Computed values

When (100) cleavage with Mo replacing Ti atoms at the fracture plane in NTi in Fm-3m, cubic (Mo coverage 2.79 nm⁻², i.e. 1 per 4 surface primitive cells, neutral supercell, 2.12 Å interplanar spacing at the cut, both fracture faces terminated by Ti and N) is calculated with r2SCAN meta-GGA (remark: not checked against measurements), the change in unrelaxed cleavage energy per Mo atom with respect to the pristine crystal is 0.14 eV, the ideal cleavage strength (rigid separation) is 33.2 GPa and the relative change in peak traction with respect to the pure crystal is 3.7 %.